1. amorphous In-Zn-O with In:Zn = 5:1, O atom (bonded to 2 In and 1 Zn; 3.00 Å from the defect) at interstitial H (charge -1; as H on metal; nearest metals In at 1.8 Å, In at 1.9 Å, Zn at 2.2 Å, Zn at 3.5 Å and In at 3.5 Å): LAK on r²SCAN geometries (remark: such values missed their lab check; a learned potential made the glass; usually not the lowest form at this charge) nuclear quadrupole coupling constant C_Q of ¹⁷O 3.68 MHz
2. amorphous Ga-Zn-O with Ga:Zn = 2:1, O atom (bonded to 2 Ga and 1 Zn; 3.03 Å from the defect) at an O vacancy (charge 0; the missing O was bonded to 2 Ga and 2 Zn; nearest metals Zn at 1.6 Å, Zn at 1.6 Å, Ga at 1.9 Å, Ga at 2.5 Å and Ga at 3.5 Å): LAK on r²SCAN geometries (remark: such values missed their lab check; a learned potential made the glass) nuclear quadrupole coupling constant C_Q of ¹⁷O 4.79 MHz
3. amorphous 3:1:1 indium-gallium-zinc oxide, O atom (bonded to 2 In, 1 Ga and 1 Zn; 3.48 Å from the defect) at an O vacancy (charge 0; the missing O was bonded to 1 In and 2 Ga; nearest metals In at 1.4 Å, Ga at 1.8 Å, Ga at 2.3 Å, In at 3.5 Å and In at 3.5 Å): HSE06 on r²SCAN geometries (remark: such values missed their lab check; a learned potential made the glass; it may ionize in a larger cell) nuclear quadrupole coupling constant C_Q of ¹⁷O 3.31 MHz
4. amorphous In-Ga-O with In:Ga = 3:1, O atom (bonded to 2 In and 1 Ga; 3.03 Å from the defect) at interstitial H (charge -1; as H on metal; nearest metals Ga at 1.7 Å, In at 2.3 Å, Ga at 2.9 Å, Ga at 3.2 Å and In at 3.3 Å): HSE06 on r²SCAN geometries (remark: such values missed their lab check; a learned potential made the glass; usually not the lowest form at this charge) nuclear quadrupole coupling constant C_Q of ¹⁷O 3.44 MHz
5. amorphous In-Ga oxide (In:Ga = 2:1), O atom (bonded to 2 In and 1 Ga; 3.40 Å from the defect) at interstitial H (charge +1; as a hydroxyl; nearest metals In at 2.4 Å, In at 2.4 Å, In at 2.7 Å, Ga at 2.7 Å and Ga at 2.9 Å): HSE06 on r²SCAN geometries (remark: such values missed their lab check; a learned potential made the glass) nuclear quadrupole coupling constant C_Q of ¹⁷O 5.34 MHz
6. amorphous In-Ga-Zn oxide (In:Ga:Zn = 10:1:1), O atom (bonded to 3 In and 1 Ga; to 2 In and 1 Ga without the defect; 3.03 Å from the defect) at an O vacancy (charge +2; the missing O was bonded to 2 In and 1 Ga; nearest metals Ga at 1.3 Å, In at 2.4 Å, In at 2.5 Å, Zn at 2.9 Å and In at 3.3 Å): r2SCAN (remark: such values missed their lab check; a learned potential made the glass; includes a lasting rearrangement of the glass) nuclear quadrupole coupling constant C_Q of ¹⁷O 2.82 MHz, electric-field-gradient (EFG) asymmetry η 0.23
7. amorphous 2:1:1 indium-gallium-zinc oxide, O atom (bonded to 2 In, 1 Ga and 1 Zn; to 3 In and 1 Ga without the defect; 1.87 Å from the defect) at an O vacancy (charge 0; the missing O was bonded to 2 In, 1 Ga and 1 Zn; nearest metals Ga at 2.2 Å, Zn at 2.2 Å, In at 2.3 Å, In at 2.6 Å and In at 3.0 Å): HSE06 on r²SCAN geometries (remark: such values missed their lab check; a learned potential made the glass; includes a lasting rearrangement of the glass) nuclear quadrupole coupling constant C_Q of ¹⁷O 3.00 MHz
8. amorphous InGaZnO4 cooled from the melt at 3 K/ps, O atom (bonded to 2 In, 1 Ga and 1 Zn at 1.97 to 2.12 Å), quenched structure 6, no defects: r2SCAN (remark: such values missed their lab check; a learned potential made the glass) nuclear quadrupole coupling constant C_Q of ¹⁷O -1.86 MHz, electric-field-gradient (EFG) asymmetry η 0.40
9. amorphous 3:2:1 indium-gallium-zinc oxide, O atom (bonded to 4 In at 2.16 to 2.24 Å), quenched structure 7, no defects: r2SCAN (remark: such values missed their lab check; a learned potential made the glass) nuclear quadrupole coupling constant C_Q of ¹⁷O 1.14 MHz, electric-field-gradient (EFG) asymmetry η 0.08
10. amorphous In-Zn-O with In:Zn = 2:1, O atom (bonded to 3 In and 1 Zn; 2.85 Å from the defect) at an O vacancy (charge 0; the missing O was bonded to 3 In; nearest metals In at 1.6 Å, In at 2.0 Å, In at 2.1 Å, Zn at 3.6 Å and Zn at 3.6 Å): LAK on r²SCAN geometries (remark: such values missed their lab check; a learned potential made the glass) nuclear quadrupole coupling constant C_Q of ¹⁷O -2.74 MHz
11. amorphous In-Zn-O with In:Zn = 1:2, O atom (bonded to 1 In and 3 Zn; 2.88 Å from the defect) at an O vacancy holding one H (charge -1; as H on metal; the missing O was bonded to 4 Zn; nearest metals Zn at 1.7 Å, Zn at 1.8 Å, Zn at 2.3 Å, Zn at 3.2 Å and Zn at 3.4 Å): LAK on r²SCAN geometries (remark: such values missed their lab check; a learned potential made the glass; it may ionize in a larger cell; metals trap two of the electrons, and in HSE06 such forms are almost never as stable as charge +1; includes a lasting rearrangement of the glass) nuclear quadrupole coupling constant C_Q of ¹⁷O -2.57 MHz
12. amorphous 2:1:2 indium-gallium-zinc oxide, O atom (bonded to 3 In and 1 Zn at 1.98 to 2.24 Å), quenched structure 6, no defects: HSE06 on r²SCAN geometries (remark: such values missed their lab check; a learned potential made the glass) nuclear quadrupole coupling constant C_Q of ¹⁷O 1.46 MHz
13. amorphous Ga-Zn-O with Ga:Zn = 1:2, O atom (bonded to 1 Ga and 2 Zn; 3.30 Å from the defect) at an O vacancy (charge +2; the missing O was bonded to 4 Zn; nearest metals Zn at 2.2 Å, Zn at 2.6 Å, Zn at 2.8 Å, Ga at 3.1 Å and Zn at 3.3 Å): r2SCAN (remark: such values missed their lab check; a learned potential made the glass; includes a lasting rearrangement of the glass) nuclear quadrupole coupling constant C_Q of ¹⁷O 4.33 MHz, electric-field-gradient (EFG) asymmetry η 0.34
14. amorphous Ga2O3, O atom (bonded to 3 Ga at 1.85 to 2.00 Å) (the higher in coupling of 2 such), quenched structure 5, no defects: HSE06 on r²SCAN geometries (remark: such values missed their lab check; a learned potential made the glass) nuclear quadrupole coupling constant C_Q of ¹⁷O 6.42 MHz
15. amorphous In-Ga-O with In:Ga = 1:2, O atom (bonded to 1 In and 2 Ga; 3.56 Å from the defect) at an O vacancy holding one H (charge -1; as H on metal; the missing O was bonded to 1 In and 2 Ga; nearest metals Ga at 1.6 Å, In at 1.7 Å, Ga at 2.1 Å, Ga at 3.2 Å and Ga at 3.8 Å): HSE06 on r²SCAN geometries (remark: such values missed their lab check; a learned potential made the glass; metals trap two of the electrons, and in HSE06 such forms are almost never as stable as charge +1) nuclear quadrupole coupling constant C_Q of ¹⁷O 5.22 MHz
16. amorphous 4:1:1 indium-gallium-zinc oxide, O atom (bonded to 3 In and 1 Zn; 2.51 Å from the defect) at an O vacancy with one H 2.9 Å away (charge -1; as H on metal; the missing O was bonded to 3 In and 1 Zn; the metals nearest to the vacant site are In at 1.9 Å, In at 2.1 Å, Zn at 2.2 Å, In at 2.2 Å and In at 3.6 Å): HSE06 on r²SCAN geometries (remark: such values missed their lab check; a learned potential made the glass; it may ionize in a larger cell; metals trap two of the electrons, and in HSE06 such forms are almost never as stable as charge +1) nuclear quadrupole coupling constant C_Q of ¹⁷O 4.94 MHz
17. amorphous 2:3:1 indium-gallium-zinc oxide, O atom (bonded to 1 In and 2 Ga; 2.72 Å from the defect) at an O vacancy (charge +2; the missing O was bonded to 2 Ga and 1 Zn; nearest metals Ga at 1.7 Å, Ga at 2.3 Å, Zn at 2.5 Å, Ga at 3.4 Å and Zn at 3.7 Å): LAK on r²SCAN geometries (remark: such values missed their lab check; a learned potential made the glass; includes a lasting rearrangement of the glass) nuclear quadrupole coupling constant C_Q of ¹⁷O 3.74 MHz
18. amorphous 5:1:6 indium-gallium-zinc oxide, O atom (bonded to 3 In and 1 Zn at 2.08 to 2.40 Å), quenched structure 7, no defects: r2SCAN (remark: such values missed their lab check; a learned potential made the glass) nuclear quadrupole coupling constant C_Q of ¹⁷O 3.61 MHz, electric-field-gradient (EFG) asymmetry η 0.08
19. amorphous 1:2:1 indium-gallium-zinc oxide, O atom (bonded to 1 In and 2 Ga; to 3 Ga without the defect; 3.32 Å from the defect) at an O vacancy (charge 0; the missing O was bonded to 1 In and 2 Ga; nearest metals Ga at 1.4 Å, Ga at 1.5 Å, In at 3.3 Å, In at 3.4 Å and Ga at 3.5 Å): LAK on r²SCAN geometries (remark: such values missed their lab check; a learned potential made the glass; includes a lasting rearrangement of the glass) nuclear quadrupole coupling constant C_Q of ¹⁷O 3.24 MHz
20. amorphous In-Zn-O with In:Zn = 1:5, O atom (bonded to 4 Zn at 1.94 to 2.03 Å) (the higher in coupling of 2 such), quenched structure 5, no defects: HSE06 on r²SCAN geometries (remark: such values missed their lab check; a learned potential made the glass) nuclear quadrupole coupling constant C_Q of ¹⁷O -0.99 MHz
21. amorphous In-Ga-Zn oxide (In:Ga:Zn = 1:3:2), O atom (neighbours Ga at 1.93 Å (which has 4 O), Zn at 2.02 Å (4 O), Zn at 2.02 Å (4 O), In at 2.11 Å (4 O); 3.98 Å from the defect) at an O vacancy (charge 0; the missing O was bonded to 1 In, 2 Ga and 1 Zn; nearest metals In at 1.6 Å, Ga at 2.0 Å, Zn at 2.1 Å, Ga at 2.2 Å and Zn at 3.6 Å): HSE06 on r²SCAN geometries (remark: such values missed their lab check; a learned potential made the glass) nuclear quadrupole coupling constant C_Q of ¹⁷O -1.88 MHz, electric-field-gradient (EFG) asymmetry η 0.45
22. amorphous 5:1:3 indium-gallium-zinc oxide, O atom (bonded to 2 In and 2 Zn; 3.65 Å from the defect) at an O vacancy with one H 3.8 Å away (charge -1; as H on metal; the missing O was bonded to 1 Ga and 2 Zn; the metals nearest to the vacant site are In at 1.6 Å, In at 1.8 Å, Zn at 1.9 Å, Zn at 3.5 Å and In at 3.6 Å): r2SCAN (remark: such values missed their lab check; a learned potential made the glass; it may ionize in a larger cell; metals trap two of the electrons, and in HSE06 such forms are almost never as stable as charge +1) nuclear quadrupole coupling constant C_Q of ¹⁷O 0.83 MHz, electric-field-gradient (EFG) asymmetry η 0.58
23. amorphous In-Ga-Zn oxide (In:Ga:Zn = 1:3:6), O atom (bonded to 1 In and 3 Zn; 3.70 Å from the defect) at interstitial H (charge +1; as a hydroxyl; nearest metals Ga at 2.5 Å, Zn at 2.6 Å, In at 3.0 Å, Zn at 3.0 Å and Zn at 3.1 Å): HSE06 on r²SCAN geometries (remark: such values missed their lab check; a learned potential made the glass) nuclear quadrupole coupling constant C_Q of ¹⁷O 1.14 MHz
24. amorphous 1:1:4 indium-gallium-zinc oxide, O atom (bonded to 1 In and 3 Zn at 1.98 to 2.12 Å), quenched structure 5, no defects: HSE06 on r²SCAN geometries (remark: such values missed their lab check; a learned potential made the glass) nuclear quadrupole coupling constant C_Q of ¹⁷O -2.19 MHz